First-principles data

W3VS7Se [No. 6] was studied in DFT-LDA, where its average DOS within approximately ±0.4 eV of the Fermi level equals 0.304 states/eV per atom.
Pd substituting for W in D019 WIr3 [P63/mmc] (1 in 6) was studied in r2SCAN meta-GGA, where its average DOS within approximately ±0.4 eV of the Fermi level equals 0.654 states/eV per atom.
Vanadium substituting for W (6-fold site) in W2Mo4C5Si [No. 156] (16.7% V) was studied in DFT-LDA, where its average DOS within approximately ±0.4 eV of the Fermi level equals 0.376 states/eV per atom.
Within r2SCAN meta-GGA, Nb substituting for Ta in TaReSi [No. 157] (1 in 9) is found to have an average DOS within approximately ±0.4 eV of the Fermi level of 0.533 states/eV per atom.